Computed values

With PBE, we obtain for orthorhombic MgZn2O3 [Cmc21] (ordering with Cmc21 symmetry, 56% of pairs unlike) a configurational energy relative to the ordered Cmc21 structure containing 33% unlike pairs of -2.750 meV atom⁻¹.